WC run on Sr3ZrTi2O9 [P-3m1] finished: mean electron mass = 0.56 electron masses
DFT (PBEsol) run on KScTi2O6 [Amm2] finished: mean electron mass = 4.42 electron masses
PW91 run on W2MoTe2SSe3, two-dimensional crystal, +1.5% equibiaxial in-plane strain finished: mean electron mass = 0.40 electron masses
DFT (PBEsol) run on BaSrHfZrO6 [R-3m], under uniaxial strain of -1% in the [1-100] direction finished: mean electron mass = 0.48 electron masses